Computed values

Crystal & Space group & System & Method & DOS near E$_F$ (about ±0.2 eV) [states/eV per atom] \\
\hline
HfNi2Si2 & I4/mmm & - & DFT-PBEsol & 0.531 \\
TiZrTaS$_6$ & - & 2D form & PBE+rVV10L & 0.430 \\
ZnHg$_2$Be & #4 & [001] axis strained uniaxially by -1.5% & DFT (r2SCAN) & 0.267 \\
WTiP2Cl2 & P-6m2 & - & DFT-PBEsol & 0.776 \\